Calculated properties

[DFT (r2SCAN)] LaNiGa2 (Cmmm): mean atomic volume = 19.8 Å3/atom
[VASP (PBE, rigid bands)] CCH|Si3|H at −2.1% strain with 20×10¹² holes per cm²: bandgap Stark shift = 4 meV